Within r2SCAN+rVV10, Ca2SeS (space group R-3m) is found to have a calculated least direct gap of 3.17 eV. Within HSE06, BeGa2SnP4 (space group I-4) is found to have a calculated least direct gap of 2.11 eV. Within HSE06, Ag3AsSe4 (space group Pmn21) is found to have a calculated least direct gap of 0.89 eV and a calculated band gap with spin-orbit coupling of 0.85 eV. Within HSE06, arsenic dioxide (AsO2) (space group P2_1) is found to have a calculated least direct gap of 5.24 eV and a calculated band gap with spin-orbit coupling of 5.18 eV. BaSrC3 (space group Cm) was studied in HSE06, where its calculated least direct gap equals 0.99 eV and its calculated band gap with spin-orbit coupling equals 1.00 eV. Mg3Nb6O11 (space group P-3m1) was studied in HSE06, where its calculated least direct gap equals 1.69 eV and its calculated band gap with spin-orbit coupling equals 1.20 eV. Within HSE06, Ag2Cd2P3S9 (space group C2) is found to have a calculated least direct gap of 3.01 eV, a density of 3.51 g/cm³ and an energy above competing phases of 4 meV/atom. Li3In17N18 (space group Pm) was studied in HSE06, where its calculated least direct gap equals 0.81 eV. MgBeSi2N4 (space group Pc) was studied in HSE06, where its calculated least direct gap equals 6.64 eV. Within HSE06, Rb5Gd2Sc3O10 (space group C2/m) is found to have a calculated least direct gap of 4.83 eV and a calculated band gap with spin-orbit coupling of 4.80 eV. Sc4TeS5 (space group C2) was studied in r2SCANh, where its calculated least direct gap equals 2.12 eV, its density equals 3.44 g/cm³ and its energy above competing phases equals 80 meV/atom. Within HSE06, K2MgSe2 (space group Ibam) is found to have a calculated least direct gap of 3.67 eV and a calculated band gap with spin-orbit coupling of 3.40 eV. Experiment gives As4O6 (monoclinic, P21/c) a band gap of 4.0 eV. tetraarsenic hexoxide (As4O6) (space group I-43m) was studied in HSE06, where its calculated least direct gap equals 4.35 eV. Within HSE06, Lu2In4O9 (space group P6_3cm) is found to have a calculated least direct gap of 2.94 eV. Within HSE06, Rb2MgZn2Si2H10 (space group C2/m) is found to have a calculated least direct gap of 3.03 eV. Within HSE06, BeSi3As2 (space group I-4m2) is found to have a calculated least direct gap of 1.12 eV and a calculated band gap with spin-orbit coupling of 1.05 eV. KAl4O2N3 (space group P-4m2) was studied in HSE06, where its calculated least direct gap equals 5.24 eV. BaAgAsS3 (space group P2_1/c) was studied in HSE06, where its calculated least direct gap equals 2.85 eV. CsCuSnS3 (space group C2/c) was studied in r2SCAN+rVV10, where its calculated least direct gap equals 0.40 eV. TaO(AsO4) (space group P2_1/c) was studied in HSE06, where its calculated least direct gap equals 5.33 eV. Within HSE06, GeSi3 (space group I-42d) is found to have a calculated least direct gap of 1.18 eV and a calculated band gap with spin-orbit coupling of 1.05 eV. Within HSEsol, BiSbClF7 (space group P-1) is found to have a calculated least direct gap of 5.32 eV, a calculated band gap with spin-orbit coupling of 4.89 eV, a density of 3.77 g/cm³ and an energy above competing phases of -2 meV/atom. Within HSE06, Mn2Cr(BO3)3 (space group C2/c) is found to have a calculated least direct gap of 2.79 eV and an energy above competing phases of 10 meV/atom. Within HSE06, Ca2MgTeSe2 (space group Immm) is found to have a calculated least direct gap of 2.67 eV and a calculated band gap with spin-orbit coupling of 2.44 eV.